MnCsBr3 (space group P63/mmc, no. 194), (10-10) surface plane, 6.5 Å slab; PBEsol (remark: not the ground state); net moment: 1.00 μB per atom
La3MoO6 (space group R-3); r2SCAN+D3(BJ) (remark: not the ground state); computed widest gap near the Fermi level: 1.421 eV; computed gap between filled and empty levels: 1.421 eV
FeWV2 (space group Fm-3m, no. 225), (110) surface plane, 8.3 Å slab; SG4; surface energy: 3.25 J/m²
AlIrMn2 (space group F-43m, no. 216), (110) surface plane, 6.2 Å slab; PBEsol; work function: 4.84 eV
InGa2TeSe2 (space group Cm), sheet, 2 layers; r2SCAN+D3(BJ); mean distance to the nearest neighbour: 2.531 Å; height between the outermost atoms: 13.74 Å; mean spacing of the layers: 8.418 Å
MgFe2P2O8 (space group P1); HSE06; largest spin moment on one atom: 3.421 μB
Ga2AuRh4Fe (space group P4/mmm, no. 123), Rh_Ga[0] defect (next to 4 Fe and 8 Rh), simulation box of 32 atoms; PBEsol; density of states within about 0.4 eV of the Fermi level: 0.828 states/eV per atom; spin polarisation near the Fermi level: 9.33 %; largest spin moment on one atom: 3.103 μB
Ni3Pt4W2 (space group C2/m, no. 12); r2SCAN; shortest distance between two atoms: 2.552 Å
Sc7CBr12 (space group R3), Cl substituting for Br (site 3 of 4), 1 in 24; PBEsol; density of states within about 0.4 eV of the Fermi level: 0.405 states/eV per atom
Hf3TiS2Se6 (space group C2/m), neutral S vacancy, 36-atom cell, from the pure elements; r2SCAN+rVV10 (remark: doubtful: it includes the strain energy of another functional's geometry); defect formation energy: 3.78 eV
AuAgBa2Sb2 (space group P-6m2, no. 187), V_Au[0] defect, simulation box of 24 atoms; rSCAN; density of states within about 0.4 eV of the Fermi level: 0.192 states/eV per atom
PbCa2I6 (space group R-3m, no. 166), V_I[0] defect (site 1 of 3), simulation box of 36 atoms; r2SCAN+D3(BJ); mean outward shift of the defect site's first shell of neighbours: -0.075 Å; largest shift of a host atom: 0.086 Å
Bi4CuAu5, (110) film, t ≈ 12 Å, outermost Bi atoms replaced with Sb; r2SCAN; density of states within about 0.2 eV of the Fermi level: 0.478 states/eV per atom
NiPtCo2 (space group I4/mmm, no. 139); LDA+SOC; computed band gap: 0.00 eV
La2FePdO6 (space group R-3), neutral Fe-on-La antisite, 30-atom cell, from the pure elements; HSE06 (remark: not the ground state; doubtful: it includes the strain energy of another functional's geometry); defect formation energy: 5.74 eV
NiRhY4 (space group C2/c, no. 15), (010) surface plane, 13.1 Å slab; HSE06; density of states within about 0.2 eV of the Fermi level: 0.847 states/eV per atom
Cu2Ni3Co (space group P3m1, no. 156), (11-20) surface plane, 4.9 Å slab; HISS; density of states within about 0.2 eV of the Fermi level: 0.237 states/eV per atom; spin polarisation near the Fermi level: 28.24 %; largest spin moment on one atom: 2.374 μB
BiSc6Se3 (space group P21/m, no. 11), (010) surface plane, 7.7 Å slab; HSE06; work function: 3.43 eV
RhTeBr (space group P21/m, no. 11); HSE06+D3; lattice constant a: 3.757 Å; lattice constant b: 5.236 Å; lattice constant c: 7.429 Å; density: 7.094 g/cm³; mean distance to the nearest neighbour: 2.549 Å; β of the conventional cell: 96.11 °
WTi2 (space group P-3m1, no. 164), V_Ti[0] defect, simulation box of 27 atoms; OFR2; density of states within about 0.4 eV of the Fermi level: 1.370 states/eV per atom
Sn4Ti6Zr (space group R-3m, no. 166); r2SCAN; lattice constant a: 5.702 Å; lattice constant c: 22.55 Å
CeNbO4 (space group I41/a), (001) surface, 11.2 Å film; HSE06; largest spin moment on one atom: 0.979 μB
Ag3MnF7, (010) film, about 11 Å thick (on the ordered crystal's own axes), with Na for the outermost Ag; vdW-DF2; net moment: 0.27 μB per atom
In3ScY2Se6 (space group C2/m, no. 12); HSE06; computed band gap: 1.01 eV